Computed values

Crystal, Space group, Functional, Computed bandgap [eV]
Hg2ZnTe3, P-3m1, PBEsol, 0.00